DFT results

Task: estimate the rMS-RPBEl result for trigonal C$_{2}$ScSe$_{2}$Y$_{3}$ [#156] (remark: doubtful: it includes the strain energy of another functional's geometry).
Answer: formation energy -1.21 eV per atom